URuGe in Pnma by r2SCAN (remark: the magnetic order is undecided) -> maximum local magnetic moment 1.72 μB, volume magnetization μ0M 0.41 T, modulus of the electron spin polarization P(EF) 66 %, ferromagnetic stabilization energy relative to the lowest competing magnetic order 0.0 meV per magnetic atom
Ruddlesden-Popper Ba₂ZrS₄ by r2SCAN -> density 4.18 g/cc, E_hull (compound itself excluded from the hull) -3 meV per atom, cohesive energy 5.31 eV per atom
NaBa₄TlBi₄ in I222 by HSE06 -> calculated energy gap 0.32 eV
ferrous molybdate (FeMoO₄) in Cmmm by r²SCAN+U -> heat of formation -1.86 eV per atom; vs experiment: FeMoO4 (phase not stated): formation enthalpy -1075 kJ/mol (298 K)
CaAuBi in F4̄3m by PBE -> heat of formation -0.74 eV per atom
TaOsAs in Pnma by r2SCAN -> magnetic moment 0.00 μB/atom
BaYCo₂O₅ in P4/nmm by HSE06 -> magnetic moment 0.11 μB/atom
Lu₂YPt₂ in P2₁/m by r2SCAN -> magnetic moment 0.00 μB/atom
Sr3La2Ge3 in P63/mcm by r2SCAN -> V/N 32.8 Å³ per atom
LaPt6B4 in P6/mmm by LDA -> density 13.59 g/cc, DOS at the Fermi level 0.29 per eV per atom
K₃LiTi₄O₁₀ in Cmcm by r²SCAN+rVV10 -> density 3.34 g/cc, cohesive energy 5.90 eV per atom
Sc2Ir5B3 in P4/mbm by r2SCAN -> magnetic moment 0.00 μB/atom